crystal, symmetry, system, method, remark, result
CrRu2Zn, P4/mmm, -, HSE06, doubtful: it includes the strain energy of another functional's geometry, energy of formation 0.22 eV/atom
Ca2NBr (calcium nitride bromide), R-3m, "(11-20) slab, film thickness 7.3 Å", r2SCAN, -, surface energy 0.89 J/m2
MoN, P63/mmc, "Gd substituting for Mo (site 1 of 2), 1 in 16", TM, -, density of states within about 0.4 eV of the Fermi level 0.390 states/eV per atom; spin polarisation near the Fermi level -0.38 %; net spin moment of the cell 6.425 μB; largest spin moment on one atom 6.633 μB
Sn4Si4C5Ge3, P1, "Fe atom occupying a Si lattice site (site 2 of 4), 1/8 substitution", PBEsol, -, density of states within about 0.4 eV of the Fermi level 0.196 states/eV per atom; spin polarisation near the Fermi level -34.28 %; largest spin moment on one atom 1.308 μB
YPt9Ga2, P4/mmm, "neutral Pt vacancy (site 1 of 4), relative to the pure elements, supercell of 24 atoms", r2SCAN, -, defect formation energy 1.50 eV
AuIn3SnSb, Pmm2, "Bi atom occupying a Sn lattice site, 1/4 substitution", HISS, -, density of states within about 0.4 eV of the Fermi level 0.398 states/eV per atom
Ta2Nb9, C2/m, "neutral Nb vacancy (site 3 of 5), 33 atoms per supercell", PBEsol, -, density of states within about 0.4 eV of the Fermi level 1.321 states/eV per atom
RuPdSi4, R-3m, "neutral Ru-on-Pd antisite, 24-atom cell, from the pure elements", PET-MAD-S 1.6 (machine-learned potential), -, defect formation energy -0.19 eV
BaSrPtSi, -, "(11-20) film, about 11 Å thick (on the ordered crystal's own axes)", PBEsol, -, density of states within about 0.2 eV of the Fermi level 0.815 states/eV per atom
AlB2-type HfB2, P6/mmm, "(10-11) surface, 10.6 Å film", PET-OMat-S (machine-learned potential), -, surface energy 2.72 J/m2
Pd4Te, P-421c, "(001) surface, 14.4 Å film", PET-OMat-S (machine-learned potential), -, surface energy 0.92 J/m2
Ba2InReO6, Fm-3m, "Tl atom occupying an In lattice site, 1/4 substitution", r2SCAN, -, density of states within about 0.4 eV of the Fermi level 0.141 states/eV per atom; spin polarisation near the Fermi level 79.71 %; net spin moment of the cell 6 μB; largest spin moment on one atom 1.696 μB